Compound; Symmetry; Method; Average volume per atom [Å^3/atom]
InGa3Sb3As; P3m1; PET-OMAD-S (machine-learned potential); 28.5